ScAgCaS$_3$ [P2$_1$/m] by r2SCAN => strongest IR peak position 222 cm^-1, maximum IR mode intensity 698 km/mol, infrared intensity sum 3186 km/mol, max. polar LO freq. 349 cm^-1
NiPd3S4 [P42/m], at 300 K by r2SCAN => lattice thermal conductivity (k$_L$) 22 W m⁻¹ K⁻¹, isotopically pure κ$_{ph}$ 23 W m⁻¹ K⁻¹, lattice thermal conductivity at a grain size of 100 nm 8.9 W m⁻¹ K⁻¹, lattice heat diffusivity 10 mm²/s, heat capacity at constant volume (C$_v$) 2.17 MJ/(m³ K), specific-heat-weighted anharmonic phonon linewidth in percent of frequency 0.39
Al$_3$AsTe$_3$ [Cm], 600 K by r2SCAN+rVV10 => median phonon MFP for thermal transport 20 nm, median group velocity v$_g$ of the heat carriers 1.7 km s⁻¹, median relaxation time of heat-carrying phonons 12 ps
Ba$_6$Te$_3$Se$_2$S [C2/m] by r2SCAN and r2SCAN+rVV10 => static dielectric constant ε$_0$ 11.9
LiNbO3-type ZnSnO3 [R3c] by r2SCAN => P$_s$ 55.1 μC/cm2, upper limit of the energy barrier to polarisation reversal 18.3 meV per atom, upper limit on the depth of the polar energy well 18.3 meV per atom, upper limit of the intrinsic coercive field 7.4 MV/cm, energy of the nonpolar reference structure relative to the polar phase 18.3 meV per atom
Mg2ZnN2 [I4/mmm] by r2SCAN => mean Mg on-site force constant 140 N/m, mean Zn on-site force constant 230 N/m, mean N on-site force constant 216 N/m
NbSb3O8 [Pc] by r2SCAN => mean Nb on-site force constant 455 N/m, mean Sb on-site force constant 345 N/m, mean O on-site force constant 213 N/m
niobium gallium carbide MAX phase by r2SCAN => zero-point volume expansion 0.45 % of volume, mean atomic volume V$_{at}$ (T = 300 K) 14.57 Å³/atom, density ρ at T = 300 K 7.62 g cm⁻³, B$_{static}$ 187 GPa, 0 K bulk modulus 184 GPa, 300 K bulk modulus 181 GPa; vs experiment: density = 7.73 g/cm³
NiAg$_7$F$_{12}$ [R$\bar{3}$], fluorine 1s core state, reference: LiF, in space group 225 by r2SCAN => core-electron binding energy shift (ΔCEBE) 0.29 eV, initial-state core-level shift 3.38 eV, relaxation contribution to the binding energy shift -3.08 eV
Gd$_2$NBr$_3$ [P$\bar{1}$], 300 K by r2SCAN+rVV10 => median phonon MFP for thermal transport 12 nm, median group velocity v$_g$ of the heat carriers 1.9 km s⁻¹, median relaxation time of heat-carrying phonons 6.4 ps
BiSr$_3$NaO$_6$ [R$\bar{3}$c], n-type conduction by HSE06 + spin-orbit coupling => S at carrier concentration 1e+18 cm⁻³ and T = 900 K -543 μV K⁻¹, S at carrier concentration 1e+19 cm⁻³ and T = 900 K -346 μV K⁻¹, S at carrier concentration 1e+20 cm⁻³ and T = 900 K -164 μV K⁻¹
MnZnO$_2$ [I$\bar{4}$2d], 300 K by r2SCAN+U => cubic-to-harmonic force ratio in percent at classical thermal displacements 24, four-phonon percentage of the total scattering rate of heat-carrying phonons 18, percentage contribution of tunneling to thermal conductivity 2